First-principles data

crystal, space group, system, functional, remark, result
amorphous ternary oxide containing indium and zinc in a mole ratio of 1 to 2, -, "Zn atom (bonded to 4 O; 2.77 Å from the defect) at an O vacancy (charge +2; the missing O was bonded to 3 Zn; nearest metals Zn at 2.1 Å, Zn at 2.2 Å, Zn at 2.8 Å, Zn at 2.8 Å and Zn at 3.2 Å)", r2SCAN, "not checked against measurements; a learned potential made the glass; without the cell's charged background, about 0.2 eV higher per unit of positive charge; with the core hole its sign may differ", "Zn 1s binding energy shift without final-state effects, relative to the Zn average in the defect-free film 0.21 eV; initial-state Zn 1s core-level binding energy shift relative to the same atom in the defect-free structure 0.12 eV"
"hydroxylated (1̄11) surface of monoclinic HfO₂, bearing 2.3 terminal and 2.3 bridging OH groups per square nanometre", -, "reaction O-H* + MoCl5 → O-MoCl4* + HCl (first ligand exchange), A = 1.31 nm² per surface cell", RPBE//r2SCAN+rVV10, not checked against measurements; other bonds change too, reactant adsorption energy (negative if bound) -0.89 eV
an O vacancy with added 2 H near the interface of SiO2 on the polar faces of GaN, -, "1.4 Å into the amorphous SiO2 from interface 2, the N face, (000-1), of GaN against SiO2", HSE06, one site in one model; a metastable level; the passivant doesn't stay bonded at the defect; the defect moves or rebonds away from this site; a nearby site is lower; a lower state of another sort isn't counted; includes a wider rearrangement of the stack; this method missed its lab check, +4/+3 trap level above the GaN valence band edge 1.13 eV
monoclinic ZrO2, P21/c, "N on O's site next to Ti on Zr's site, in its lowest form at each charge", HSE06, the supercell may bias an open shell's anisotropy; not checked against measurements, "formation energy shift per percent of tensile biaxial (001) strain, q = +2, at E_F = E_V 131 meV/%; dE^f/dε under [100] uniaxial tension, charge state +2, E_F = E_V 56 meV/%"
silicon-I, -, "point defect Nb(Si), charge state +1, Nb relaxed off-center", HSE06 (partly with r2SCAN force constants) + T-matrix, "not checked against measurements; from a small supercell, whose images affect the defect strongly", "lowest resonance frequency in phonon scattering from the phase shifts, including broad resonances 3.1 THz"
beta-Ga2O3, C2/m, "Mg on Ga's site next to S on O's site, charge 0, spin 1/2, on the O site with 3 Ga at a mean 1.91 Å and the Ga site with 6 O at a mean 2.00 Å, about C1 symmetry, nucleus: S with 2 Ga at 2.21 to 2.33 Å, 1 O at 2.49 Å and 1 Mg at 2.55 Å, part of the defect and with the most spin", r2SCAN on HSE06 geometries, this charge is never the stable one, ³³S nuclear quadrupole coupling constant -27.9 MHz; atomic spin population (Voronoi partitioning) 0.573 electrons
MoC, P-6m2, interstitial Fe, PBEsol on r2SCAN geometries, not checked against measurements, E_sol(Fe) vs. bulk Fe 5.46 eV
tetragonal P4mm PbTiO₃(001) ferroelectric capacitor with Cu(001) electrodes under short-circuit boundary conditions, -, "film 16 cation planes thick, bottom/top terminal layers TiO₂/PbO, fcc Cu electrodes adopting the film's in-plane lattice parameter, abrupt, single-domain, polarization directed toward the upper interface", r2SCAN+rVV10, "not checked against measurements; the electrode is strained by up to 8.7%; a band edge is near the Fermi level in r2SCAN+rVV10, so carriers may spill into the film", electric field in the film perpendicular to the interfaces (positive in the polarisation direction) -2.4 MV/cm
fourth intermediate in the aqueous cleavage of the Si-Si bond of SiH(NH2)2-SiH3 (a cluster model of silicon-rich nitride) by water, -, "3 further explicit waters, in pure water, associative path; at this point: with the bond broken and a new group on the center", ωB97M-V/SMD//B3LYP-D4, -, central Si atomic charge (IAO) 1.58 e; IAO-derived partial atomic charge on the Si being displaced -0.29 e
Na atom dissolved interstitially in amorphous Mo₂C, -, "relaxation started from the biggest holes in the network, averaged over sites", r2SCAN, not checked against measurements; a learned potential made the glass, solution energy with bulk sodium as the reference state 2.77 eV
HfF4(100) with one added HfF4 unit, -, "reaction Hf(Me2amd)2* + F* + H(Me2amd)(g) → Hf(Me2amd)3* + HF(g) (Me2amd = N,N'-dimethylacetamidinate) at the added Hf atom (originally bonded to 6 F), 1.52 nm² cell", r2SCAN+rVV10, not checked against measurements; a state may be metastable, reaction energy of the ligand's uptake 0.36 eV
t-phase ZrO₂ (space group P42/nmc) with 6.25 cation% La and 6.25 cation% V, -, "0 GPa, Zr₂₈La₂V₂O₆₄ quasirandom supercell, single configuration", HSE06 on r2SCAN+rVV10 geometries, the same calculation in r2SCAN+rVV10 missed its lab check, "energy difference from the monoclinic phase, E − E_monoclinic -0.5 meV per formula unit"
MgZnO2 (Pmc21) with Sn on 6.25% of the Mg sites (1.3×10²¹ cm⁻³), -, "ordered alloy, periodic array of neutral dopants, at the undoped r2SCAN lattice, no spin-orbit coupling", HSE06 on r2SCAN geometries, not checked against measurements; one dopant per cell can't show mixed charge states, no. of free carriers per dopant (host conduction or valence band) 0.00
"N replacing O, plus added H, near the interface of an amorphous Al₂O₃ layer on amorphous InGaZn₄O₇", -, "depth in a-Al₂O₃ = 0.3 Å, relative to interface 1", r2SCAN, one site in one model; a metastable level in HSE06; the glass itself may hold the carrier; the same calculation in HSE06 missed its lab check, thermodynamic transition level ε(+1/0) relative to the valence band maximum of amorphous InGaZn₄O₇ 0.22 eV
"amorphous multicomponent oxide with In, Ga and Zn cations in a mole ratio of 4:1:1", -, "H atom (of a hydroxyl; nearest O at 0.969 and 2.60 Å; its O has Zn at 2.06 Å (which has 4 O), Zn at 2.18 Å (4 O), In at 2.35 Å (6 O)) at an O vacancy holding two H (charge +2; as one H on metal and a hydroxyl; the missing O was bonded to 3 In and 1 Zn; nearest metals In at 2.1 Å, In at 2.3 Å, Zn at 2.3 Å, In at 2.6 Å and Ga at 3.3 Å)", HSE06 on r2SCAN geometries, "such values missed their lab check, which had only other elements; a learned potential made the glass", quadrupolar coupling C_Q(²H) 0.302 MHz; quadrupolar asymmetry parameter η_Q 0.02
antiferrodistortive STO, -, "Na(Sr)–Na(Sr) center, charge -1, spin 1/2, about C1 symmetry, nucleus: O with 2 Ti at 1.90 to 1.98 Å and 2 Sr at 2.69 to 2.73 Å, 2.72 Å from the atom with the most spin, mean of 2 alike", HSE06, this charge is never the stable one; some of the distortion may be the host's own, smallest-magnitude principal value of the ¹⁷O hyperfine tensor 0.28 MHz; intermediate-magnitude principal value of the ¹⁷O hyperfine tensor 0.46 MHz; ¹⁷O principal hyperfine coupling constant (largest in magnitude) -26.4 MHz; core-polarization contribution to the ¹⁷O isotropic hyperfine coupling constant 7.66 MHz
cleavage of the Ta–O bond by HF in water for the TaO(OH)₂-OTaO(OH)₂ cluster model of Ta₂O₅, -, "explicit solvation +1 H₂O, etchant 1 mol·L⁻¹, initial binding of the incoming group at the metal", ωB97M-V/C-PCM//B3LYP-D4, "this method missed its lab check; the metal has fewer neighbors than in many solids, so may react far more easily than its film; the metal may hold too few waters; ωB97M-V's barriers on metals are below measured ones; forms with a further bridge, which can be much lower, were left out", activation free energy at 25 °C (largest rise from the reactants or any earlier minimum) 78.8 kJ/mol; log10 of the per-bond transition state theory rate in s⁻¹ at 25 °C in 1 M etchant -1.0
wet-etch step in which aqueous HF₂⁻ cleaves SiH₃-Br at the Si-Br bond, -, "explicit solvation by 3 further H2O, 1 mol dm⁻³ etchant, by an associative mechanism", LC-ωPBE-D3(BJ)/SMD//B3LYP-D4, "this method missed its lab check; rough, as its top isn't a saddle", activation free energy at 25 °C (largest rise from the reactants or any earlier minimum) 26.1 kJ/mol; log10 of the per-bond transition state theory rate in s⁻¹ at 25 °C in 1 M etchant 8.2
4H-silicon carbide, -, "Ge(Si)–O(C) center, 4H polytype, charge +1, spin 1/2, on the hexagonal site of C and the quasi-cubic site of Si, about Cs symmetry, nucleus: O with 3 Si at 1.83 to 1.85 Å, part of the defect, 2.56 Å from the atom with the most spin", HSE06, -, smallest-magnitude principal value of the ¹⁷O hyperfine tensor -178 MHz; intermediate-magnitude principal value of the ¹⁷O hyperfine tensor -179 MHz; ¹⁷O principal hyperfine coupling constant (largest in magnitude) -214 MHz; core-polarization contribution to the ¹⁷O isotropic hyperfine coupling constant 6.64 MHz
In–N bond cleavage in In(OH)₂(H₂O)-NHIn(OH)₂(H₂O) (a cluster model of InN) by HF together with H₃O⁺ in aqueous solution, -, "3 additional explicit water molecules, 1 M preassociated etchant, incoming ligand binds to the metal first", ωB97M-V/SMD//B3LYP-D4, "this method missed its lab check; the metal has fewer neighbors than in many solids, so may react far more easily than its film; the metal may hold too few waters; ωB97M-V's barriers on metals are below measured ones; forms with a further bridge, which can be much lower, were left out", activation free energy at 25 °C (largest rise from the reactants or any earlier minimum) 78.9 kJ/mol; log10 of the per-bond transition state theory rate in s⁻¹ at 25 °C with 1 M preformed etchant complex -1.0
single O adatom on the bare wurtzite ZnO(101̄0) surface, -, -, PBEsol, not checked against measurements, energy of adsorption from the free atom (negative for stable adsorption) -2.377 eV
CH₃CHCH₂* → CH₂CHCH₂* + H* on N/Ti-terminated TiN(100), -, -, RPBE//rev-vdW-DF2, -, saddle-point energy with respect to the gaseous reactant 1.51 eV
product complex of the gas-phase protolysis Ru(Me-amd)2(CO)2 + CH3CH(CH3)OH → Ru(CH3CH(CH3)O)(Me-amd)(CO)2 + HMe-amd, -, "singlet; HMe-amd: N,N'-dimethylacetamidine, Me-amd: N,N'-dimethylacetamidinate", r2SCAN-D4//ωB97X-D3(BJ), not checked against measurements, H − H(separated reactants) at 298 K -62.2 kJ/mol
amorphous ternary oxide containing indium and zinc in a mole ratio of 5 to 1, -, "O atom (bonded to 1 In and 2 Zn; to 2 In and 2 Zn without the defect; 3.13 Å from the defect) at interstitial H (charge -1; as a hydroxyl; nearest metals Zn at 2.5 Å, In at 2.7 Å, In at 2.9 Å, In at 2.9 Å and In at 3.1 Å)", r2SCAN, "not checked against measurements; a learned potential made the glass; it may ionize in a larger cell; metals trap two of the electrons, and in HSE06 such forms are almost never as stable as charge +1; includes a lasting rearrangement of the glass; without the cell's charged background, about 0.2 eV higher per unit of positive charge; with the core hole its sign may differ", "O 1s binding energy shift without final-state effects, relative to the O average in the defect-free film -0.52 eV; initial-state O 1s core-level binding energy shift relative to the same atom in the defect-free structure 0.02 eV"